First-principles data

Within r2SCAN+rVV10, an inhibitor layer of 2,2,6,6-tetramethyl-3,5-heptanedione (enol) (bound by Hthd → C11H19O2* + ½ H2) on clean (100) surface of TiN (1.78 nm² cell) (remark: this method missed its lab check on layers' densities and losses) is found to have a differential reaction energy per molecule between coverages of 0 and 0.6 nm⁻² of -2.57 eV.
Within optB88-vdW//r2SCAN+rVV10, an inhibitor layer of 1-hexene (bound by BuCHCH2 → BuCHCH2*) on pristine Mo(110) (1.54 nm² cell) (remark: r2SCAN+rVV10 missed its lab check on layers' densities and losses; another form of the layer is likelier) is found to have a differential reaction energy per molecule between coverages of 0 and 0.7 nm⁻² of -2.02 eV.